compound  space group  case  method  remark  result
HfF₄(100) with an extra HfF₄ formula unit  -  reaction Hf* + F* + SiH4(g) → HfH* + SiH3F(g) at the added Hf atom (originally bonded to 6 F), 1.52 nm² cell  RPBE//r2SCAN+rVV10  not checked against measurements  reaction energy of ligand uptake 1.37 eV
fluorinated wurtzite ZnO(101̄0) with 11.9 F/nm²  -  ligand transfer F* + Al(C2H5)3 → C2H5* + AlF(C2H5)2, which hands C2H5 to a top Zn atom (originally bonded to 4 F and 1 O), 1.34 nm² cell  r2SCAN+rVV10  this method missed its lab check on barriers; a higher saddle may lie on the way; a lower path may exist; the surface is metastable, as it has a lower form  transition-state energy relative to the separated reactants -1.28 eV
a-InGaZnO (In:Ga:Zn = 2:1:1)  -  O atom (bonded to 2 In, 1 Ga and 1 Zn at 1.96 to 2.18 Å), defect-free, quenched sample 6  r2SCAN with semicore states  such values missed their lab check; a learned potential made the glass  C_Q(¹⁷O) 1.60 MHz
glassy InGaZnO₄  -  O atom (bonded to 1 In, 1 Ga and 2 Zn; 3.31 Å from the defect) at interstitial H (charge +1; as a hydroxyl; nearest metals Ga at 2.3 Å, In at 2.6 Å, Ga at 2.6 Å, Zn at 2.7 Å and Ga at 2.9 Å)  DFT (r2SCAN)  such values missed their lab check; a learned potential made the glass  C_Q(¹⁷O) -2.29 MHz; η_Q 0.79
Ne + Sc system (two neutral atoms in free space)  -  lowest electronic state found, spin-unrestricted  scalar-relativistic r2SCAN  -  total spin squared ⟨S²⟩ at an interatomic distance of 2.6 Å 1.23; total spin squared ⟨S²⟩ at an interatomic distance of 2.8 Å 1.23; total spin squared ⟨S²⟩ at an interatomic distance of 3 Å 1.22; total spin squared ⟨S²⟩ at an interatomic distance of 3.25 Å 1.22
YAG (Y3Al5O12)  Ia-3d  Ge on Y's site  r2SCAN with HSE06 band edges  a further charge may be stable; this method missed its lab check  highest stable defect charge state 1 e; lowest charge state that is stable -1 e
gaseous TaBr4  -  name: tantalum tetrabromide  binary-encounter-Bethe (BEB) theory on Hartree-Fock orbitals with an ωB97M-V threshold  not checked against measurements; Hartree-Fock's electronic state may differ from DFT's  50 eV total electron ionisation (EI) cross-section 18.6 Å²; 70 eV total electron ionisation (EI) cross-section 19.0 Å²; 100 eV total electron ionisation (EI) cross-section 17.9 Å²; 200 eV total electron ionisation (EI) cross-section 13.6 Å²; 500 eV total electron ionisation (EI) cross-section 7.69 Å²; 1000 eV total electron ionisation (EI) cross-section 4.59 Å²
pre-reaction complex of the gas-phase ligand exchange MoCl₄ + SiH₂I₂ → MoCl₃I + SiH₂ClI  -  triplet  r2SCAN-D4//ωB97X-D3(BJ)  not checked against measurements  ΔH(298 K) relative to separated reactants -10.9 kJ mol⁻¹
isolated fluorine adatom on an unsupported 2H-MoSe₂ monolayer  -  -  hybrid DFT (HSE06)  -  most positive thermodynamically stable charge 1 e; stable charge state, min. -1 e
Ce-doped t-HfO₂ (P42/nmc, 18.8% Ce on cation sites)  -  stress-free, one quasi-random Hf26Ce6O64 cell  DFT (r2SCAN)  the same calculation in r2SCAN+rVV10 missed its lab check; the tetragonal cell is distorted, and is tetragonal only on average  mean static k value at fixed strain 29.6; smallest principal component of the clamped static dielectric tensor 26.3; intermediate principal value of the clamped static dielectric tensor 29.6; highest principal component of the static clamped-strain permittivity 32.8
polar orthorhombic (Pca21) HfO₂ with Al on 12.5% of the cation sites and Nb on 12.5% of the cation sites  -  stress-free, one quasi-random Hf24Al4Nb4O64 cell, uniform polarization reversal with the polar and spacer layers swapping roles  r2SCAN+rVV10  -  cell volume per cation at the saddle point 33.76 Å3; computed band gap (at the transition state) 3.61 eV
bare Ru(0001) slab  -  Cl atom (in Cl3Mo; bonded to Mo, and to 2 Ru of the surface) of the adsorbed product of the step MoCl4* → MoCl3* + Cl* (earlier: MoCl5 dissociates at its bond to Cl), coverage 0.99 per nm²  r2SCAN on r2SCAN+rVV10 geometries  the product may have lower forms  Q_Bader of Cl (ground state) -0.52 e; Bader charge of Cl with the core hole (hole charge included) -0.05 e; screening electrons gained by the adsorbate with the core hole (Bader count, which overstates charge transfer) 0.72
bare W(110)  -  ordered monolayer of the thiol C7H8S (R-SH → RS* + ½ H2, R = benzyl), 3.54 molecules per nm², 1 per cell  r2SCAN+rVV10 on rev-vdW-DF2 geometries  not checked against measurements  per-molecule reaction energy ΔE_r (from the uncoated surface and gaseous reactant, ΔE_r < 0 favorable) -3.11 eV; surface work function prior to functionalisation 5.02 eV
hydroxylated (1̄11) surface of monoclinic ZrO₂, with 4.5 bridging OH groups per nm²  -  aniline adsorbed, 1.33 nm² cell  optB88-vdW//r2SCAN+rVV10  not checked against measurements; includes a rearrangement of the surface  E_ads of the molecule (negative = bound) -1.65 eV
reaction Co(SiCl₃)(CO)₃(g) → Co(CO)₃(g) + SiCl₃(g)  -  -  B2GP-PLYP-D3(BJ)//ωB97X-D3(BJ)  not checked against measurements; the double hybrid and the other functionals disagree; spin-contaminated  bond dissociation energy at 0 K 3.94 eV
an isolated pair of neutral Ni and Bi atoms  -  lowest electronic state found, relative to the separate atoms  scalar-relativistic CCSD(T)  not checked against measurements; lacks spin-orbit coupling, which matters here  interaction energy at a separation of 1.6 Å 11.60 eV; interaction energy at a separation of 1.8 Å 3.266 eV; interaction energy at a separation of 2.2 Å -1.225 eV
O₄SiZr  I4₁/amd, #141  migration of the Na interstitial, path: the lowest for long-range travel along one line, charge +1  DFT (r2SCAN)  not checked against measurements  energy barrier to migration with the cell volume changed hydrostatically by -1.5% 0.176 eV; energy barrier to migration with the cell volume changed hydrostatically by +1.5% 0.153 eV; migration barrier E_m (ε_biaxial = -2%, (001) plane) 0.219 eV; migration barrier E_m (ε_biaxial = +2%, (001) plane) 0.117 eV; minimum hopping barrier among orientations at ε = -1% under uniaxial stress σ ∥ [100] 0.211 eV; minimum hopping barrier among orientations at ε = +1% under uniaxial stress σ ∥ [100] 0.184 eV
C  Fd-3m  Cu on C's site, charge -2, spin 1/2, about Cs symmetry, nucleus: Cu with 6 C at 1.78 to 2.49 Å, part of the defect and with the most spin  DD-PBE0 on HSE06 geometries  -  atomic spin population (Voronoi partitioning) 0.377 electrons
amorphous In-Ga-O with In:Ga = 1:5  -  O atom (bonded to 1 In and 2 Ga; 2.67 Å from the defect) at an O vacancy holding one H (charge +1; as H on metal; the missing O was bonded to 3 Ga; nearest metals Ga at 1.8 Å, Ga at 1.8 Å, Ga at 2.2 Å, Ga at 3.5 Å and Ga at 3.9 Å)  LAK on r2SCAN geometries  such values missed their lab check; a learned potential made the glass  C_Q(¹⁷O) 5.28 MHz
AlHCl₂ on Al/Co-terminated CoAl(110)  -  -  RPBE//rev-vdW-DF2  the same calculation in rev-vdW-DF2 missed its lab check on binding energies  adsorption free energy in the harmonic approximation at 200 °C and 10 Pa -0.74 eV; adsorption free energy in the harmonic approximation at 300 °C and 10 Pa -0.50 eV; adsorption free energy in the harmonic approximation at 400 °C and 10 Pa -0.25 eV
PF adspecies on the Si termination of NiSi₂(111)  -  -  rev-vdW-DF2  -  adsorbate net charge from Bader charge analysis -0.48 e; change in work function due to adsorption of one adsorbate per 1.15 nm² 0.14 eV; maximum harmonic vibrational wavenumber of the adsorbate 728 cm⁻¹
wurtzite AlN with Sr on 12.5% of the cation sites and Ge on 12.5% of the cation sites  -  stress-free, one quasi-random Al36Sr6Ge6N48 cell, single domain  DFT (r2SCAN)  the same calculation in r2SCAN+rVV10 missed its lab check  d33 4.9 pm/V; d31 -2.1 pm/V; d15 -4.0 pm/V; d33,f of a substrate-clamped film along the c axis 3.58 pm/V
amorphous Ga-Zn oxide (Ga:Zn = 1:2)  -  O atom (bonded to 1 Ga and 3 Zn at 1.86 to 2.21 Å), defect-free, quenched sample 2  DFT (r2SCAN)  such values missed their lab check; a learned potential made the glass  C_Q(¹⁷O) 1.82 MHz; η_Q 0.84
amorphous In-Zn-O with In:Zn = 1:1  -  In atom (bonded to 6 O; 3.74 Å from the defect) at an O vacancy (charge 0; the missing O was bonded to 1 In and 3 Zn; nearest metals Zn at 1.5 Å, Zn at 1.7 Å, Zn at 1.7 Å, Zn at 2.7 Å and In at 3.0 Å)  HSE06 on r2SCAN geometries  such values missed their lab check, which had only other elements; a learned potential made the glass; it may ionize in a larger cell; includes a lasting rearrangement of the glass  C_Q(¹¹⁵In) -147 MHz
B19 WIr  Pmma  r2SCAN structure, axes b < a < c  r2SCAN + Boltzmann transport with a constant mean free path  this method missed its lab check  1/(e·abs(mean R_H)) at 295 K 4.37 ×10²² cm⁻³; ratio of Hall mobility to mean free path (in nm) at 295 K 1.89 cm²/Vs
gaseous FeCpCl(CO)2⁻  -  anion of: dicarbonylchloro(cyclopentadienyl)iron  ωB97M-V//ωB97X-D3(BJ)  -  spin degeneracy of the electronic ground state 2
wurtzite GaN with Lu on 4.17% of the cation sites  -  stress-free, one quasi-random Ga46Lu2N48 cell  HSE06 on r2SCAN+rVV10 geometries  this method missed its lab check  computed band gap (counting any defect levels) 3.29 eV
F-terminated amorphous HfO₂ (6.7 F nm⁻²)  -  MoF6 adsorbed, 1.19 nm² cell, gas at 10 Pa  transition-state theory on rev-vdW-DF2//r2SCAN+rVV10  not checked against measurements; includes a rearrangement of the surface; one patch of a glass that a learned potential made; the slab has a lower form  common logarithm of the fraction of sites occupied by the intact molecule at equilibrium at 250 °C, disregarding reactions -4.7
c-AsB  -  Na interstitial defect, charge +1, no free-carrier scattering, 1e20 defects/cm³  PBEsol (partly with r2SCAN force constants) + T-matrix and Boltzmann transport  the same calculation in r2SCAN missed its lab check on dopants that give free carriers  mode-averaged phonon-defect scattering rate at 1.5 THz with only the interatomic force constants (IFCs) perturbed 0.14 ns⁻¹; mode-averaged phonon-defect scattering rate at 2 THz with only the interatomic force constants (IFCs) perturbed 0.46 ns⁻¹; mode-averaged phonon-defect scattering rate at 3 THz with only the interatomic force constants (IFCs) perturbed 2.9 ns⁻¹; mode-averaged phonon-defect scattering rate at 4 THz with only the interatomic force constants (IFCs) perturbed 20 ns⁻¹; mode-averaged phonon-defect scattering rate at 6 THz with only the interatomic force constants (IFCs) perturbed 93 ns⁻¹; mode-averaged phonon-defect scattering rate at 8 THz with only the interatomic force constants (IFCs) perturbed 75 ns⁻¹
OH⁻ formation from WF₄(OH) by gas-phase DEA with loss of neutral WF₄  -  -  r2SCAN-D4//ωB97X-D3(BJ)  not checked against measurements  minimum energy thermochemically required for the reaction at 0 K 2.51 eV
bare m-WO₃(001) surface  -  etch step HF(g) → F (on 1 W) + H (on 1 O) (HF splitting its H-F bond, starting over W and O), 1.08 nm² cell  r2SCAN+rVV10  not checked against measurements  binding energy of the reactant on the surface before reaction (negative if bound) -0.86 eV; E(product) − E(separated reactants) -0.56 eV
Cu  Fm3̄m, #225  in biaxial tension in (110), equal strains in the plane, free along its normal  DFT (r2SCAN)  past the first instability in r2SCAN  through-thickness strain at 20% equibiaxial strain -6.7 %; through-thickness strain at 22% equibiaxial strain -6.9 %; through-thickness strain at 24% equibiaxial strain -7.1 %; through-thickness strain at 26% equibiaxial strain -7.2 %